## SnGe6 [P-1]
HSE06 results
theoretical largest spacing between adjacent energy levels near the Fermi level: 0.235 eV
theoretical HOMO-LUMO gap: 0.235 eV